Computed values

We ran DFT-LDA on ScBi2Te4 [R-3m] and found that its density of states within about 0.2 eV of the Fermi level is 0.638 states/eV per atom.

We ran r2SCAN meta-GGA on In3AuSc2 [P3m1] and found that its density of states within about 0.2 eV of the Fermi level is 0.216 states/eV per atom.

We ran r2SCAN meta-GGA on Sn2CoNiSr [P4/nmm] ((001) biaxial strain, ε = -0.5%) and found that its density of states within about 0.2 eV of the Fermi level is 0.854 states/eV per atom, its energy relative to the unstrained cell is 0.365 meV/atom and its mean in-plane stress, positive in tension is -0.435 GPa.

When Cu2PtMn [P4/mmm] (P = 10 GPa) is calculated with DFT-LDA, the density of states within about 0.2 eV of the Fermi level is 0.509 states/eV per atom, the mean Fermi velocity is 4.030 10⁵ m/s, the spin polarisation near the Fermi level is -36.13 %, the largest spin moment on one atom is 3.578 μB and the orbital moment of the most magnetic element is 0.021 μB.

We ran r2SCAN meta-GGA on NiGaSe2 [P-4m2] (at 1.5 GPa) and found that its density of states within about 0.2 eV of the Fermi level is 0.659 states/eV per atom and its mean Fermi velocity is 2.961 10⁵ m/s.

When Pt7Cr [I4/mmm] is calculated with DFT (PBEsol), the density of states within about 0.2 eV of the Fermi level is 1.332 states/eV per atom, the spin polarisation near the Fermi level is 35.45 % and the largest spin moment on one atom is 2.409 μB.

When Al5Cu3Pt2 [P4/mmm] (uniaxial strain ∥ [110]: +1.2%) is calculated with r2SCAN-L, the density of states within about 0.2 eV of the Fermi level is 0.271 states/eV per atom.

We ran PBEsol+SOC on LaCaSe2 [P4/mmm] and found that its density of states within about 0.2 eV of the Fermi level is 0.347 states/eV per atom, its mean Fermi velocity is 6.924 10⁵ m/s, its shear modulus (Hill average) is 36.38 GPa, its Young's modulus (Hill average) is 92.01 GPa, its elastic constant C11 is 111.5 GPa and its elastic constant C12 is 67.24 GPa.

We ran DFT-LDA on Al3Ir7 [C2/m] (in the Pt7Al3 lattice) and found that its density of states within about 0.2 eV of the Fermi level is 0.722 states/eV per atom.

We ran DFT (PBEsol) on CuSn2Te3 [Immm] (+3.6% uniaxial strain along [100], other dimensions held) and found that its density of states within about 0.2 eV of the Fermi level is 0.416 states/eV per atom, its energy relative to the unstrained cell is 8.943 meV/atom and its uniaxial stress, positive in tension is 2.893 GPa.

When Nb4TiN5 [C2/m] is calculated with r2SCAN meta-GGA, the density of states within about 0.2 eV of the Fermi level is 0.408 states/eV per atom.

When Ca2MgNi4Al3 [P-4m2] (on the lattice of Ca2MgPt4Al3) is calculated with HSE06 hybrid DFT, the density of states within about 0.2 eV of the Fermi level is 0.344 states/eV per atom.